Simulation summary

We ran derived from the RPA on the volume (on r2SCAN's orbitals) on 2H-AlCuO2 and found that its density by the RPA is 5.029 g/cm³. Experiment gives AlCuO2 (rhombohedral, R-3m) a density of 5.104 g/cm³ (X-ray).
When AlLiO8Si3 [P-1] is calculated with r2SCAN, the density is 2.68 g/cm³, the energy above competing phases is 19 meV/atom and the cohesive energy is 6.24 eV/atom. Experimentally, AlLiO8Si3 (Li-felspar (tetragonal)) has a density of 2.405 g/cm³ (composition close to AlLiO8Si3, made from albite and LiCl).
We ran r2SCAN on NaTlBi2 [P4/mmm] and found that its magnetic moment is 0.00 μB per atom.
We ran r2SCAN on Cr3NTa3 [Fd-3m] and found that its density is 12.76 g/cm³, its energy above competing phases is 40 meV/atom, its cohesive energy is 5.99 eV/atom and its states at Fermi level is 0.60 per eV per atom.
When AgF8Hg2Y [I-4m2] is calculated with HSE06, the calculated band gap is 2.39 eV.
We ran r2SCAN on the (11-2) surface of Fe13Ge2 [P-1] and found that its work function is 4.69 eV.
We ran r2SCAN on rock-salt ScAs [Fm-3m] and found that its density is 4.85 g/cm³, its cohesive energy is 5.04 eV/atom and its states at Fermi level is 0.107 per eV per atom. In experiments on it, the cohesive energy is 945 kJ/mol (heats of formation).
We ran r2SCAN on alpha-Al2O4Sr(011) surface and found that its surface energy is 1.48 J/m².
When ordered ScTe0.25S0.75 [Cmmm] (non-spin-polarized) is calculated with r2SCAN, the volume is 19.6 Å³ per atom.
When ordered In0.5Al0.5N(110) surface [Pmc2_1] is calculated with r2SCAN, the surface energy is 1.73 J/m².
When AlCrFeO4 [Imma] is calculated with r2SCAN, the magnetic moment is 0.14 μB per atom.
When pyrite-type PtSb2 is calculated with r2SCAN+rVV10, the bulk modulus is 123 GPa.
When CuC4H4O4·H2O [Pmn21] is calculated with r2SCAN+rVV10, the volume is 8.7 Å³ per atom.
When BrCa6H2N3 [P-3m1] is calculated with diffusion Monte Carlo on cohesion (with LDA's fixed nodes), the cohesive energy by diffusion Monte Carlo is 3.74 eV per atom.
When MnPt5(010) surface [Cmmm] is calculated with r2SCAN, the work function is 5.49 eV.
When OSr2Te [P4/nmm] is calculated with HSEsol, the calculated band gap is 2.70 eV.
When GaNiSn(110) surface [F-43m] (non-spin-polarized) is calculated with r2SCAN, the surface energy is 1.05 J/m².
We ran r2SCAN on OTi3Zn2 [P4_132] and found that its formation energy is -1.15 eV per atom.
We ran r2SCAN+rVV10 on BaSrNI [R-3m] and found that its bulk modulus is 44 GPa.
We ran r2SCAN on Hf2Ni(111) surface [I4/mcm] (non-spin-polarized) and found that its surface energy is 2.14 J/m².
We ran r2SCAN on Pt2Si2Sm(101) surface [P4/nmm] and found that its surface energy is 1.49 J/m².
When half-Heusler FeSbTi (temperature: 1600) is calculated with PET-OMat, by classical dynamics, the mean linear thermal expansion from 300 K to 1600 K in dynamics under a universal potential is 10.8 10⁻⁶/K.
We ran r2SCAN+rVV10 on Ba2InS5Sb [Pnma] and found that its magnetic moment is 0.00 μB per atom.
We ran r2SCAN on Mn2PbRh(103) surface [I-4m2] and found that its surface energy is 0.96 J/m².